Simulation summary

FMnSbSr in P4/nmm
functional: r2SCAN meta-GGA
modulus of rigidity: 29 GPa
Young's modulus: 72 GPa

Nb5S2 in I4/mmm
functional: r2SCAN+rVV10
modulus of rigidity: 37 GPa
Young's modulus: 99 GPa

CoRu in Pmma
functional: r2SCAN meta-GGA
modulus of rigidity: 132 GPa
Young's modulus: 336 GPa

S3Ti in P2_1/m, without spin polarization
functional: r2SCAN+rVV10
modulus of rigidity: 27.5 GPa
Young's modulus: 68.3 GPa